Computed values

crystal & space group & case & method & remark & result \\
\hline
Ta$_2$W$_2$MoSi$_{10}$ & #42 & - & PBEsol & - & DOS near E$_F$ (about ±0.4 eV) 0.222 states/eV per atom \\
Mg$_5$Ni & #189 & Sn atom occupying a Mg lattice site (SnMg) (next to 10 Mg and 2 Ni), 1 in 30 & vdW-DF & - & DOS near E$_F$ (about ±0.4 eV) 0.405 states/eV per atom \\
Pt7Cu & Fm-3m & Sn substituting for Cu, 1 in 4 & rev-vdW-DF2 & doubtful & DOS near E$_F$ (about ±0.4 eV) 1.091 states/eV per atom \\
Sr2Au3Ga6 & P31m & - & HISS & - & DOS near E$_F$ (about ±0.4 eV) 0.340 states/eV per atom \\
Sr3IrN3 & P63/m & C substituting for N, 1 in 12 & HSE06 & - & DOS near E$_F$ (about ±0.4 eV) 0.249 states/eV per atom \\
Sr2In2Bi2As & C2/m & neutral In vacancy, 28-atom cell & SCAN+rVV10 & - & DOS near E$_F$ (about ±0.4 eV) 0.332 states/eV per atom \\
BaRh$_2$In$_9$ & #191 & - & LDA & - & DOS near E$_F$ (about ±0.4 eV) 0.318 states/eV per atom \\
Ca$_3$Ga$_3$Si & #2 & neutral missing Ca atom (VCa) (8-fold site), 28-atom cell & HSE06 & - & DOS near E$_F$ (about ±0.4 eV) 0.379 states/eV per atom \\
Mo2CrMn3 & R-3m & Ni substituting for Cr, 1 in 4 & HSE12s & doubtful: the cells may be in different spin or electronic states, so their differences needn't come from the stated change & DOS near E$_F$ (about ±0.4 eV) 0.694 states/eV per atom \\
Y$_8$PtSe$_3$S$_4$ & #166 & neutral S-on-Se antisite (SSe), 32-atom cell & r2SCAN+SOC & - & DOS near E$_F$ (about ±0.4 eV) 0.440 states/eV per atom \\
ScTiCu4InGa & P4/mmm & - & LDA & - & DOS near E$_F$ (about ±0.4 eV) 0.661 states/eV per atom \\
SrIrBN & #129 & C atom occupying a N lattice site (CN), 1 in 8 & r2SCAN & - & DOS near E$_F$ (about ±0.4 eV) 0.452 states/eV per atom \\
CuAl2-type Fe$_2$B & - & C atom occupying a B lattice site (CB), 1 in 8 & HSE06 & - & DOS near E$_F$ (about ±0.4 eV) 0.303 states/eV per atom; degree of spin polarisation around E$_F$ -18.32 %; total spin moment per cell 41.95 Bohr magnetons; largest atomic spin magnetic moment 2.900 Bohr magnetons \\
Ti6Ir7Al16 & Fm-3m & Mn substituting for Ir (site 1 of 2), 1 in 7 & LAK & - & DOS near E$_F$ (about ±0.4 eV) 0.464 states/eV per atom; degree of spin polarisation around E$_F$ -26.01 %; total spin moment per cell 4.326 Bohr magnetons; largest atomic spin magnetic moment 3.011 Bohr magnetons \\
Mg$_2$NiS$_4$ & #74 & - & PBEsol & - & DOS near E$_F$ (about ±0.4 eV) 0.475 states/eV per atom \\
Sn$_5$Ge$_3$Si$_4$ & #6 & - & LDA & - & DOS near E$_F$ (about ±0.4 eV) 0.104 states/eV per atom \\
Y$_2$ZnSn & #2 & In atom occupying a Sn lattice site (InSn), 1 in 8 & r2SCAN & - & DOS near E$_F$ (about ±0.4 eV) 0.848 states/eV per atom \\
ScRh2NiB & P4/mmm & neutral Ni vacancy, 30-atom cell & HSE06 & - & DOS near E$_F$ (about ±0.4 eV) 0.105 states/eV per atom \\
NbPb2 & Fddd & - & optB88-vdW & - & DOS near E$_F$ (about ±0.4 eV) 0.593 states/eV per atom \\
Mg$_2$Co$_2$Ge & #127 & - & BEEF-vdW & - & DOS near E$_F$ (about ±0.4 eV) 0.640 states/eV per atom; degree of spin polarisation around E$_F$ 1.19 %; largest atomic spin magnetic moment 0.256 Bohr magnetons \\
Ga$_5$Al$_3$N$_5$P$_3$ & #156 & In atom occupying a Ga lattice site (InGa) (site 4 of 5), 1 in 15 & vdW-DF3-opt2 & - & DOS near E$_F$ (about ±0.4 eV) 0.074 states/eV per atom \\
Ca$_5$Ir$_3$S$_4$O$_8$ & #38 & - & vdW-DF-cx & - & DOS near E$_F$ (about ±0.4 eV) 0.559 states/eV per atom; degree of spin polarisation around E$_F$ -0.82 % \\
Fe$_2$NiAs & #139 & Sn atom occupying an As lattice site (SnAs), 1 in 9 & r2SCAN & - & DOS near E$_F$ (about ±0.4 eV) 0.426 states/eV per atom; degree of spin polarisation around E$_F$ -18.56 %; total spin moment per cell 52.88 Bohr magnetons; largest atomic spin magnetic moment 2.907 Bohr magnetons \\
Sr$_3$Ag$_9$Zn$_2$ & #71 & - & r2SCAN+SOC & - & DOS near E$_F$ (about ±0.4 eV) 0.367 states/eV per atom \\